DFT results

r²SCAN run on Fe7Co (space group Im-3m), (321) surface finished: surface energy = 2.7 J/m2
r²SCAN run on rock-salt InSe (space group Fm-3m), (311) surface finished: surface energy = 0.2 J/m2
r²SCAN run on CaThMn4Ge4 (space group Cmmm, No. 65), (311)-oriented surface finished: surface energy = 1.0 J/m2
r2SCAN+U run on Ruddlesden–Popper Sr3Ti2O7, (110)-oriented surface finished: surface energy = 1.1 J/m2
r²SCAN run on Er3Zn7Ga4 (space group C2/m, No. 12), (001)-oriented surface finished: surface energy = 1.2 J/m2
r²SCAN run on Er2Al (space group Pnma), (210) surface finished: surface energy = 1.2 J/m2
r²SCAN run on InSb2S4I (space group C2/m, No. 12), (001)-oriented surface (remark: may be polar) finished: surface energy = 0.3 J/m2
r²SCAN run on BaCO3 (space group R3m, No. 160), (01-12)-oriented surface (remark: may be polar) finished: surface energy = 0.5 J/m2
r2SCAN+rVV10 run on Ag2CdSiTe2S2 (space group C2), (310) surface finished: surface energy = 0.4 J/m2
r²SCAN run on Dy2Ir2Sn (space group P4/mbm, No. 127), (301)-oriented surface (remark: perhaps lowered by a distortion) finished: surface energy = 1.2 J/m2
r2SCAN+rVV10 run on CsLiZnTe2 (space group I-4m2), (105) surface finished: surface energy = 0.4 J/m2
r2SCAN+rVV10 run on Nb3Mo7 (space group C2/m, No. 12), (11-1)-oriented surface finished: surface energy = 3.5 J/m2